Simulation summary

Within r²SCAN on r²SCAN+rVV10 geometries, Si dopant on the Hf site at the 180° (010) domain wall in orthorhombic Pca2_1 HfO<sub>2</sub> (with the tetragonal pattern reversed and the polar layers in register, which is locally Pbca, at +1% biaxial strain across the polar axis, charge 0, defect at (0, 0, 0) of the non-polar parent's cell, one defect per 53 Å² of wall, wall moving with oxygen crossing the cation plane) (remark: not checked against measurements; a lower path may be missing) is found to have a barrier to the wall stepping through the defect in the more favorable direction of 0.789 eV, an E<sub>a</sub> for the wall step through the defect, harder direction of 1.128 eV, an overall activation energy for the domain wall to cross the defect, easier direction of 1.556 eV and a ΔE<sub>barrier</sub> for the DW to pass the defect, overall, harder direction of 1.556 eV.

Al on the Zr sublattice paired with a missing O atom at the 180° ferroelectric domain wall on (010) in polar orthorhombic (Pca2₁) ZrO<sub>2</sub> (with the tetragonal pattern reversed and the polar layers in register, which is locally Pbca, charge +1, defect at (0, 0, 0) and (0.25, -0.25, 0.25) of the non-polar parent's cell, 3-fold O site, one defect per 54 Å² of wall, wall moving with oxygen crossing the cation plane) was studied in LDA on r²SCAN+rVV10 geometries (remark: not checked against measurements; a lower path may be missing; uncorrected for its images' field, which can attract the wall), where its barrier to the wall stepping through the defect in the more favorable direction equals 0.755 eV, its E<sub>a</sub> for the wall step through the defect, harder direction equals 0.889 eV, its overall activation energy for the domain wall to cross the defect, easier direction equals 0.931 eV and its ΔE<sub>barrier</sub> for the DW to pass the defect, overall, harder direction equals 0.932 eV.

Within r²SCAN+rVV10, silicon substituting for aluminum at the 180-degree domain wall on (10-10) in wurtzite AlN (the zigzag inversion boundary IDB*, at +2% biaxial strain across the polar axis, charge +1, one defect per 93 Å² of wall, wall moving held flat) (remark: not checked against measurements; uncorrected for its images' field, which can attract the wall) is found to have a barrier to the wall stepping through the defect in the more favorable direction of 3.021 eV, an E<sub>a</sub> for the wall step through the defect, harder direction of 3.165 eV, an overall activation energy for the domain wall to cross the defect, easier direction of 3.087 eV and a ΔE<sub>barrier</sub> for the DW to pass the defect, overall, harder direction of 3.165 eV.

interstitial H in the +1 charge state bonded to N at a (11-20) 180° domain wall in wurtzite-phase AlN (the armchair inversion boundary, charge +1, one defect per 107 Å² of wall, wall moving held flat) was studied in LDA on r²SCAN+rVV10 geometries (remark: not checked against measurements; the defect partly reverses its neighbours; uncorrected for its images' field, which can attract the wall), where its barrier to the wall stepping through the defect in the more favorable direction equals 2.217 eV, its E<sub>a</sub> for the wall step through the defect, harder direction equals 2.217 eV, its overall activation energy for the domain wall to cross the defect, easier direction equals 2.463 eV and its ΔE<sub>barrier</sub> for the DW to pass the defect, overall, harder direction equals 2.464 eV.